We ran HSE06 (partly with r2SCAN force constants) + T-matrix and Boltzmann transport on an indium dopant on a carbon site in 4H-CSi (P63mc, no. 186) (polytype 4H, C h-site, defect charge +2, spin 2S = 3, no carrier-phonon scattering, N_def = 1×10²⁰ cm⁻³, orientational average) (remark: the same calculation in r2SCAN missed its lab check on dopants that give free carriers; the defect's scattering is probably a little low; leaves out scattering by the defect's spin or reorientation; from a small supercell, whose images affect the defect strongly) and found that its κL at 200 K is 201 W m⁻¹ K⁻¹, its κL at 400 K is 120 W m⁻¹ K⁻¹ and its κL at 600 K is 89.6 W m⁻¹ K⁻¹.